Calculated properties

crystal	space group	theory	result
La<sub>6</sub>SnP<sub>2</sub>Te<sub>3</sub>	C2/m, #12	r2SCAN+rVV10	interband imaginary permittivity ε″ at 3 eV 7.5; interband imaginary permittivity ε″ at 5 eV 8.5
Mg<sub>5</sub>AuIn	P4/mmm, #123	r2SCAN	interband imaginary permittivity ε″ at 3 eV 9.0; interband imaginary permittivity ε″ at 5 eV 1.6
Y<sub>2</sub>Rh<sub>3</sub>Zn	R-3m, #166	r2SCAN	interband imaginary permittivity ε″ at 0.5 eV 46; interband imaginary permittivity ε″ at 0.75 eV 47; interband imaginary permittivity ε″ at 1 eV 41; interband imaginary permittivity ε″ at 1.25 eV 36; interband imaginary permittivity ε″ at 1.5 eV 32; interband imaginary permittivity ε″ at 2 eV 24
Nb<sub>8</sub>Pt	I4/mmm, #139	r2SCAN	interband imaginary permittivity ε″ at 0.5 eV 121; interband imaginary permittivity ε″ at 0.75 eV 84; interband imaginary permittivity ε″ at 1 eV 59; interband imaginary permittivity ε″ at 1.25 eV 51; interband imaginary permittivity ε″ at 1.5 eV 39; interband imaginary permittivity ε″ at 2 eV 26
SrInAl	C2/m, #12	r2SCAN	interband imaginary permittivity ε″ at 3 eV 17; interband imaginary permittivity ε″ at 5 eV 3.7
Rh<sub>2</sub>B	Pnma, #62	r2SCAN	interband imaginary permittivity ε″ at 0.5 eV 111; interband imaginary permittivity ε″ at 0.75 eV 70; interband imaginary permittivity ε″ at 1 eV 54; interband imaginary permittivity ε″ at 1.25 eV 36; interband imaginary permittivity ε″ at 1.5 eV 36; interband imaginary permittivity ε″ at 2 eV 26
Ca2Pd4Sb3As	P-4m2	r2SCAN	interband imaginary permittivity ε″ at 3 eV 7.8; interband imaginary permittivity ε″ at 5 eV 7.1
FeGeP<sub>6</sub>	C2/m, #12	r2SCAN	interband imaginary permittivity ε″ at 0.5 eV 4.3; interband imaginary permittivity ε″ at 0.75 eV 3.9; interband imaginary permittivity ε″ at 1 eV 8.4; interband imaginary permittivity ε″ at 1.25 eV 8.2; interband imaginary permittivity ε″ at 1.5 eV 9.1; interband imaginary permittivity ε″ at 2 eV 13